DFT results

Within revM11, c-boron nitride (shear strain of +1.5% between the [110] and [001] directions) is found to have a computed band gap Eg of 11.32 eV. In the lab, unstrained BN (zincblende, F-43m) shows a band gap of 6.4 eV (300 K).